Computed values

We ran DFT (r2SCAN) on the (1 0 0) surface plane of Mn3Sn2 [Pnma] (outermost layer Sn, subsurface MnSn) and found that its workfunction is 4.5 eV.